Calculated properties

With r²SCAN, we obtain for Ca2ScIrO6 (C2/m) a 3d-projected local density of states at the Fermi level per eV per calcium atom of 0.034, a 3d-projected local density of states at the Fermi level per eV per scandium atom of 0.077, a 5d-projected local density of states at the Fermi level per eV per iridium atom of 1.52 and a 2p-projected local density of states at the Fermi level per eV per oxygen atom of 0.17. Calculations on LaAu2GeSi (I4mm) with r²SCAN yield a 5d-projected local density of states at the Fermi level per eV per lanthanum atom of 0.36, a 4f-projected local density of states at the Fermi level per eV per lanthanum atom of 0.10, a 5d-projected local density of states at the Fermi level per eV per gold atom of 0.082, a 4s-projected local density of states at the Fermi level per eV per germanium atom of 0.037, a 4p-projected local density of states at the Fermi level per eV per germanium atom of 0.28 and a 3p-projected local density of states at the Fermi level per eV per silicon atom of 0.24. Calculations on Sr3Au9In2 (Immm) with r²SCAN yield a 4d-projected local density of states at the Fermi level per eV per strontium atom of 0.34, a 5d-projected local density of states at the Fermi level per eV per gold atom of 0.067, a 5s-projected local density of states at the Fermi level per eV per indium atom of 0.094 and a 5p-projected local density of states at the Fermi level per eV per indium atom of 0.67. Calculations on CrPd12Cu3 (P4/mmm) with r²SCAN yield a 3d-projected local density of states at the Fermi level per eV per chromium atom of 1.45, a 4d-projected local density of states at the Fermi level per eV per palladium atom of 1.26 and a 3d-projected local density of states at the Fermi level per eV per copper atom of 0.17. Calculations on SrPdGa2Ge (Imm2) with r²SCAN yield a 4d-projected local density of states at the Fermi level per eV per strontium atom of 0.28, a 4d-projected local density of states at the Fermi level per eV per palladium atom of 0.23, a 4s-projected local density of states at the Fermi level per eV per gallium atom of 0.035, a 4p-projected local density of states at the Fermi level per eV per gallium atom of 0.23, a 4s-projected local density of states at the Fermi level per eV per germanium atom of 0.030 and a 4p-projected local density of states at the Fermi level per eV per germanium atom of 0.29. Calculations on LiMg4PdAu2 (R-3m) with r²SCAN yield a 4d-projected local density of states at the Fermi level per eV per palladium atom of 0.17 and a 5d-projected local density of states at the Fermi level per eV per gold atom of 0.045. Calculations on Ti4VSe8 (C2/m) with r²SCAN yield a 3d-projected local density of states at the Fermi level per eV per titanium atom of 1.10, a 3d-projected local density of states at the Fermi level per eV per vanadium atom of 0.40 and a 4p-projected local density of states at the Fermi level per eV per selenium atom of 0.089. Calculations on MgPd3B (Cc) with r²SCAN yield a 4d-projected local density of states at the Fermi level per eV per palladium atom of 0.13 and a 2p-projected local density of states at the Fermi level per eV per boron atom of 0.24. Calculations on La2Ni2SbAs (P-6m2) with r²SCAN yield a 5d-projected local density of states at the Fermi level per eV per lanthanum atom of 0.61, a 4f-projected local density of states at the Fermi level per eV per lanthanum atom of 0.043, a 3d-projected local density of states at the Fermi level per eV per nickel atom of 0.22, a 5s-projected local density of states at the Fermi level per eV per antimony atom of 0.004, a 5p-projected local density of states at the Fermi level per eV per antimony atom of 0.17 and a 4s-projected local density of states at the Fermi level per eV per arsenic atom of 0.002. With r²SCAN, we obtain for Ba6Si2Sb (Immm) a 5d-projected local density of states at the Fermi level per eV per barium atom of 0.35, a 3p-projected local density of states at the Fermi level per eV per silicon atom of 0.078, a 5s-projected local density of states at the Fermi level per eV per antimony atom of 0.005 and a 5p-projected local density of states at the Fermi level per eV per antimony atom of 0.028. With r²SCAN, we obtain for Ta3Ir5 (Cmmm) a 5d-projected local density of states at the Fermi level per eV per tantalum atom of 0.67 and a 5d-projected local density of states at the Fermi level per eV per iridium atom of 0.40. Calculations on V5WCr4 (P4/mmm) with r²SCAN yield a 3d-projected local density of states at the Fermi level per eV per vanadium atom of 0.88, a 5d-projected local density of states at the Fermi level per eV per tungsten atom of 0.53 and a 3d-projected local density of states at the Fermi level per eV per chromium atom of 0.64. Calculations on HfNiCuIn (F-43m) with r²SCAN yield a 5d-projected local density of states at the Fermi level per eV per hafnium atom of 0.66, a 3d-projected local density of states at the Fermi level per eV per nickel atom of 0.39, a 3d-projected local density of states at the Fermi level per eV per copper atom of 0.12, a 5s-projected local density of states at the Fermi level per eV per indium atom of 0.011 and a 5p-projected local density of states at the Fermi level per eV per indium atom of 0.21. Calculations on Y2NiPt4Si3 (P-4m2) with r²SCAN yield a 4d-projected local density of states at the Fermi level per eV per yttrium atom of 0.61, a 3d-projected local density of states at the Fermi level per eV per nickel atom of 1.33, a 5d-projected local density of states at the Fermi level per eV per platinum atom of 0.41 and a 3p-projected local density of states at the Fermi level per eV per silicon atom of 0.40. Calculations on Ba2InO4 (I4/mmm) with r²SCAN yield a 5d-projected local density of states at the Fermi level per eV per barium atom of 0.030, a 5s-projected local density of states at the Fermi level per eV per indium atom of 0.004, a 5p-projected local density of states at the Fermi level per eV per indium atom of 0.011 and a 2p-projected local density of states at the Fermi level per eV per oxygen atom of 0.58. With r²SCAN, we obtain for Hf2Co2Sn (P4/mbm) a 5d-projected local density of states at the Fermi level per eV per hafnium atom of 0.25, a 3d-projected local density of states at the Fermi level per eV per cobalt atom of 0.20, a 5s-projected local density of states at the Fermi level per eV per tin atom of 0.012 and a 5p-projected local density of states at the Fermi level per eV per tin atom of 0.099. With r²SCAN, we obtain for Pd2Pt5Si3 (Cmc21) a 4d-projected local density of states at the Fermi level per eV per palladium atom of 0.29, a 5d-projected local density of states at the Fermi level per eV per platinum atom of 0.30 and a 3p-projected local density of states at the Fermi level per eV per silicon atom of 0.32. With r²SCAN, we obtain for HfTiNb4 (P-1) a 5d-projected local density of states at the Fermi level per eV per hafnium atom of 1.03, a 3d-projected local density of states at the Fermi level per eV per titanium atom of 1.52 and a 4d-projected local density of states at the Fermi level per eV per niobium atom of 1.04. Calculations on La5Y3As8 (R-3m) with r2SCAN+rVV10 yield a 5d-projected local density of states at the Fermi level per eV per lanthanum atom of 0.041, a 4f-projected local density of states at the Fermi level per eV per lanthanum atom of 0.014, a 4d-projected local density of states at the Fermi level per eV per yttrium atom of 0.034, a 4s-projected local density of states at the Fermi level per eV per arsenic atom of 0.00 and a 4p-projected local density of states at the Fermi level per eV per arsenic atom of 0.051. With r²SCAN, we obtain for Sc3Ga4 (I4/mmm) a 3d-projected local density of states at the Fermi level per eV per scandium atom of 0.96, a 4s-projected local density of states at the Fermi level per eV per gallium atom of 0.022 and a 4p-projected local density of states at the Fermi level per eV per gallium atom of 0.26. Calculations on Hf2ZrIrAg2Al3 (Amm2) with r²SCAN yield a 5d-projected local density of states at the Fermi level per eV per hafnium atom of 1.05, a 4d-projected local density of states at the Fermi level per eV per zirconium atom of 1.04, a 5d-projected local density of states at the Fermi level per eV per iridium atom of 0.37, a 4d-projected local density of states at the Fermi level per eV per silver atom of 0.11 and a 3p-projected local density of states at the Fermi level per eV per aluminum atom of 0.38. Calculations on BaMn3Ge2 (P63/mmc) with r²SCAN yield a 5d-projected local density of states at the Fermi level per eV per barium atom of 0.32, a 3d-projected local density of states at the Fermi level per eV per manganese atom of 0.28, a 4s-projected local density of states at the Fermi level per eV per germanium atom of 0.009 and a 4p-projected local density of states at the Fermi level per eV per germanium atom of 0.28. With r²SCAN, we obtain for La2PdGa8 (P4/mmm) a 5d-projected local density of states at the Fermi level per eV per lanthanum atom of 0.48, a 4f-projected local density of states at the Fermi level per eV per lanthanum atom of 0.12, a 4d-projected local density of states at the Fermi level per eV per palladium atom of 0.20, a 4s-projected local density of states at the Fermi level per eV per gallium atom of 0.060 and a 4p-projected local density of states at the Fermi level per eV per gallium atom of 0.28. Calculations on Ni3Bi2S2 (C2/m) with r²SCAN yield a 3d-projected local density of states at the Fermi level per eV per nickel atom of 0.27, a 6s-projected local density of states at the Fermi level per eV per bismuth atom of 0.012, a 6p-projected local density of states at the Fermi level per eV per bismuth atom of 0.37 and a 3p-projected local density of states at the Fermi level per eV per sulfur atom of 0.16. Calculations on Ta2Fe3Sn (P63/mmc) with r²SCAN yield a 5d-projected local density of states at the Fermi level per eV per tantalum atom of 0.96, a 3d-projected local density of states at the Fermi level per eV per iron atom of 0.62, a 5s-projected local density of states at the Fermi level per eV per tin atom of 0.009 and a 5p-projected local density of states at the Fermi level per eV per tin atom of 0.13. Calculations on Cu2HgGeTeSe3 (Cm) with r2SCAN+rVV10 yield a 4p-projected local density of states at the Fermi level per eV per selenium atom of 0.011. Calculations on PdTeSe (P3m1) with r2SCAN+rVV10 yield a 4d-projected local density of states at the Fermi level per eV per palladium atom of 0.30, a 5s-projected local density of states at the Fermi level per eV per tellurium atom of 0.030, a 5p-projected local density of states at the Fermi level per eV per tellurium atom of 0.52 and a 4p-projected local density of states at the Fermi level per eV per selenium atom of 0.37. With r²SCAN, we obtain for ZrCoC (P-62m) a 4d-projected local density of states at the Fermi level per eV per zirconium atom of 0.26, a 3d-projected local density of states at the Fermi level per eV per cobalt atom of 0.33 and a 2p-projected local density of states at the Fermi level per eV per carbon atom of 0.10. Calculations on TiGe (Pnma) with r²SCAN yield a 3d-projected local density of states at the Fermi level per eV per titanium atom of 0.38, a 4s-projected local density of states at the Fermi level per eV per germanium atom of 0.003 and a 4p-projected local density of states at the Fermi level per eV per germanium atom of 0.034. With r²SCAN, we obtain for EuMgZn (P-62m) a 5d-projected local density of states at the Fermi level per eV per europium atom of 1.19, a 4f-projected local density of states at the Fermi level per eV per europium atom of 0.64 and a 3d-projected local density of states at the Fermi level per eV per zinc atom of 0.008. With r²SCAN, we obtain for Nb6Ru5Cu (Immm) a 4d-projected local density of states at the Fermi level per eV per niobium atom of 1.01, a 4d-projected local density of states at the Fermi level per eV per ruthenium atom of 0.72 and a 3d-projected local density of states at the Fermi level per eV per copper atom of 0.16. Calculations on Co5Al (Cmmm) with r²SCAN yield a 3d-projected local density of states at the Fermi level per eV per cobalt atom of 0.58 and a 3p-projected local density of states at the Fermi level per eV per aluminum atom of 0.23.